Within PBEsol ΔSCF on r2SCAN+rVV10 geometries, a surface Si atom (bonded to H and 2 Si, and to Cl of the adsorbate; level with the adsorbate-free surface's top heavy atom) beside reacted GeCl4 (split into Cl3Ge (on Si) and Cl (on Si)) on H/Si(100)-(2×1) (1 ML, one H per dimer atom) (coverage 0.85 per nm²) (remark: its lab check passed, but had no case like this; other products may be lower) is found to have a Si 2p3/2 core ionization energy (relative to the vacuum level of the surface with no adsorbate, calibrated using one experimental peak) of 104.98 eV and a Si 2p3/2 core-level shift with respect to the substrate line of 0.99 eV.